Simulation summary

[GGA-PBEsol] HfZrCN (space group R3m, rhombohedral), under biaxial strain of -1.6% in the (0001) plane: density of states N(E) averaged over approximately EF ± 0.2 eV = 0.242 states/eV per atom, mean Fermi velocity ⟨vF⟩ = 8.517 10⁵ m/s, strain energy per atom = 10.88 meV atom⁻¹, average in-plane stress (tensile positive) = -9.162 GPa
[PET-MAD-S 1.6 (machine-learned potential)] Al7As2Sb5 (space group R3m, rhombohedral): B0 = 55 GPa
[PET-MAD-S 1.6 (machine-learned potential)] SnSiC2 (space group I-42d): Voigt–Reuss–Hill shear modulus = 132.1 GPa, Young's modulus E in the Hill approximation = 317.4 GPa, c11 = 298.0 GPa, c12 = 114.0 GPa, c13 = 122.1 GPa, c33 = 280.3 GPa
[GFN1-xTB (tight binding)] ZrPt2Se6 (space group P-3m1, trigonal), -2% axial strain in the [1-100] direction (remark: doubtful: it relaxed to a cell whose proportions differ from the given one's by over 8%): theoretical energy gap = 0.00 eV